DFT results

According to r²SCAN, the terbium aluminum silicide TbAl2Si2 (space group P-3m1) has an Al-site V_zz of -0.20 ×10²¹ V/m², an Al quadrupolar asymmetry parameter η_Q of 0.00, an absolute value of the nuclear quadrupole coupling constant of aluminum of 0.703 MHz, a highest-frequency Al NQR line of 0.211 MHz, a Si-site V_zz of -0.51 ×10²¹ V/m² and a Si quadrupolar asymmetry parameter η_Q of 0.00.
At the r2SCAN+rVV10 level, Ag3Sb2F18 (space group P2_1/c) shows a Sb–F nearest-neighbor distance of 1.86 Å and an Ag–F nearest-neighbor distance of 1.87 Å.
At the HSE level, the potassium iron neptunium oxide K2Fe2NpO6 (space group Cm) shows a calculated E_g (direct) of 2.08 eV.
At the r²SCAN level, the 119Sn Mössbauer spectrum of KSn intermetallic (space group I4_1/acd) shows a δ_IS (Sn, rel. to CaSnO3 or SnO2) of 2.31 mm/s, a Sn quadrupole splitting of 0.49 mm/s, a Sn-site V_zz of -5.48 ×10²¹ V/m² and a Sn quadrupolar asymmetry parameter η_Q of 0.72.
According to r²SCAN, SrTiTeO6 (space group P312) has a mean Bader atomic volume of strontium of 17.7 Å^3, a mean Bader atomic volume of titanium of 6.9 Å^3, a mean Bader atomic volume of tellurium of 8.5 Å^3 and a mean Bader atomic volume of oxygen of 15.4 Å^3.
At the r2SCAN+rVV10 level, Rb3La3NpS8 (space group R-3m) shows an unsigned on-site spin magnetic moment (Np, w/ SOC) of 2.79 μB.
At the r²SCAN level, K5VO4F2 (space group Amm2) shows a ΔH_f of -2.5 eV/atom.
At the r²SCAN level, Ca2Ga3Al (space group Cm) shows a mean Bader atomic volume of calcium of 14.6 Å^3, a mean Bader atomic volume of gallium of 26.9 Å^3 and a mean Bader atomic volume of aluminum of 17.7 Å^3.